| crystal | symmetry | functional | DOS near EF (about ±0.2 eV) [states/eV per atom] |
|---|---|---|---|
| hexagonal Zr4InO2Se | P-6m2, hexagonal | DFT (r2SCAN) | 0.618 |
| rhombohedral TaWMoC3 | R3, rhombohedral | hybrid DFT (HSE06) | 0.379 |